When a film, in (010) orientation, of Hf5TaC6 (~15 Å thick ({110} of the parent cubic lattice)) is calculated with HISS, the WF is 3.31 eV.

When NiCu5Al4 (P3m1, no. 156) is calculated with vdW-DF-C09, the density of states within about 0.4 eV of the Fermi energy is 0.497 states/eV per atom.